DFT results

Cu2HgMnSe4 in #121 by r²SCAN -> heat of formation -0.37 eV atom⁻¹